Simulation summary

According to DFT (r2SCAN), LiZr3C2O2 (#166) has a shear modulus of 95 GPa and a Young's modulus of 237 GPa. According to r2SCAN+rVV10, KZr2Se3S (#63) has an energy of formation of -1.60 eV per atom.